DFT results

interstitial-type O defect near the boundary of non-crystalline HfO$_{2}$ on non-crystalline In$_{3}$GaZn$_{2}$O$_{8}$, 4.3 Å into the amorphous In3GaZn2O8 from interface 2, bonded to 1 In + 2 O at charge +2, bonded to 3 In + 1 Zn at charge -2 by HISS (remark: one site in one model; includes a wider rearrangement of the stack; not converged with the cell's size; the same calculation in HSE06 missed its lab check) -> effective electron correlation energy, U_eff, of the defect in charge state -1 -0.99 eV
the reaction SiH3N(CH3)2* → N(CH3)2* + SiH3* on Si-terminated tetragonal WSi2(112) precovered with 12.9 O per nm², 1.24 nm² cell by rev-vdW-DF2 (remark: this method missed its lab check on clean surfaces' barriers; the surface itself rearranges; may include a further rebuilding of the surface) -> E$_{TS}$ − E$_{IS}$, with the adsorbed reactant as initial state 1.79 eV, transition-state level on the energy profile, with the gas-phase reactant as zero 0.31 eV